DFT results

Compound	Symmetry	Case	Theory	Remark	Result
tetragonal rutile VO2	-	-	DFT-LDA	-	near-Fermi-level density of states (DOS, window half-width ≈ 0.2 eV) 0.683 states/eV per atom; electron spin polarization in an energy window around EF 42.20 %; largest single-site spin moment (m_max) 0.812 μ_B
Hf2TaS5Se	P3m1	-	DFT (PBE)	-	near-Fermi-level density of states (DOS, window half-width ≈ 0.2 eV) 0.272 states/eV per atom
IrCu2Al	R3m	at 2.5 GPa	DFT (PBEsol)	-	near-Fermi-level density of states (DOS, window half-width ≈ 0.2 eV) 0.445 states/eV per atom
ZrNbMn	Imma	+1.6% uniaxial strain along [001], other dimensions held	PW91	-	near-Fermi-level density of states (DOS, window half-width ≈ 0.2 eV) 0.900 states/eV per atom; electron spin polarization in an energy window around EF 14.85 %; largest single-site spin moment (m_max) 0.680 μ_B
YCo2Ge2	I4/mmm	-	RPBE	-	near-Fermi-level density of states (DOS, window half-width ≈ 0.2 eV) 0.676 states/eV per atom
MnFePtCo5	Pmmm	+2% uniaxial strain along [010]	DFT (PBEsol)	-	near-Fermi-level density of states (DOS, window half-width ≈ 0.2 eV) 1.263 states/eV per atom; electron spin polarization in an energy window around EF -36.56 %; largest single-site spin moment (m_max) 2.953 μ_B
Hg2O	Pn-3m	at 1 GPa	r2SCAN meta-GGA	doubtful	near-Fermi-level density of states (DOS, window half-width ≈ 0.2 eV) 0.245 states/eV per atom
NbTi2Si6	C222	+1.5% uniaxial strain along [010], other dimensions held	DFT (PBE)	-	near-Fermi-level density of states (DOS, window half-width ≈ 0.2 eV) 0.315 states/eV per atom; strain-induced change in total energy 3.089 meV/atom; uniaxial stress (tension positive) 4.793 GPa
HfZrCrN3	Imm2	at 8 GPa	r2SCAN meta-GGA	doubtful	near-Fermi-level density of states (DOS, window half-width ≈ 0.2 eV) 0.406 states/eV per atom
Sn4PbGe3	Pm	-	LAK	-	near-Fermi-level density of states (DOS, window half-width ≈ 0.2 eV) 0.049 states/eV per atom
In2AlBi3	P3m1	-	DFT (PBE)	doubtful	near-Fermi-level density of states (DOS, window half-width ≈ 0.2 eV) 0.071 states/eV per atom
Ta3NiSi4	Pm	-	vdW-DF-cx	-	near-Fermi-level density of states (DOS, window half-width ≈ 0.2 eV) 0.436 states/eV per atom
InB2N2P	P3m1	-	DFT-LDA	-	near-Fermi-level density of states (DOS, window half-width ≈ 0.2 eV) 0.130 states/eV per atom
L12 PdCu3	Pm-3m	-	DFT-LDA	-	near-Fermi-level density of states (DOS, window half-width ≈ 0.2 eV) 0.353 states/eV per atom
PdPt2	P-3m1	-	DFT (PBEsol)	doubtful	near-Fermi-level density of states (DOS, window half-width ≈ 0.2 eV) 1.868 states/eV per atom
CeLaFe4	F-43m	-	DFT (PBEsol)	doubtful	near-Fermi-level density of states (DOS, window half-width ≈ 0.2 eV) 1.435 states/eV per atom; electron spin polarization in an energy window around EF -51.95 %; largest single-site spin moment (m_max) 1.722 μ_B